Computed values

We ran PBEsol on LuSi2NbO8 (space group I-4m2) and found that its static dielectric constant is 14.0.

When ordered Al0.5Ga0.5N (space group R3m) is calculated with PBEsol, the static dielectric constant is 9.4.

When BiLu2SbO6 (space group R3) is calculated with PBEsol, the static dielectric constant is 15.9.

We ran r2SCAN+D3(BJ)-ATM on Pt2CaBaO6 (space group Amm2) and found that its static dielectric constant is 13.8.

When Be3HgTe4 (space group P-43m) (-3% biaxial strain in the (110) plane) is calculated with PBEsol (remark: doubtful), the static dielectric constant is 11.5.

We ran r2SCAN+D3(BJ) on KClF6 (space group R-3) and found that its static dielectric constant is 10.4.

We ran r2SCAN on K2HSeI (space group P2_1/m) and found that its static dielectric constant is 5.4.

Experimentally, unstrained Bi2SiO5 (orthorhombic, Cmc21) has a static permittivity of 30. We ran PBEsol on Bi2SiO5 (space group Cmc21) (-1% uniaxial strain along [100]) and found that its static dielectric constant is 31.0.

We ran PBEsol on CuKH2 (space group C2/m) (under uniaxial strain of +3% in the [001] direction) and found that its static dielectric constant is 9.9.

When Zn3SSeTe (space group Imm2) is calculated with PBEsol (remark: doubtful), the static dielectric constant is 10.7.

We ran r2SCAN+D3(BJ)-ATM on double perovskite InNaCs2Br6 and found that its static dielectric constant is 7.8.

We ran r2SCAN on SnCdNa2Se3S (space group P1) and found that its static dielectric constant is 7.8.

We ran PBEsol on CdLiKS2 (space group P3m1) and found that its static dielectric constant is 8.8.

When MgInAlSe2S2 (space group C2) is calculated with r2SCAN+D4, the static dielectric constant is 7.8.

We ran r2SCAN on Mg5S2SeTe2 (space group Cm) and found that its static dielectric constant is 7.1.

We ran PBEsol on Sr2MgSb2 (space group Cmc21) (remark: doubtful) and found that its static dielectric constant is 16.3.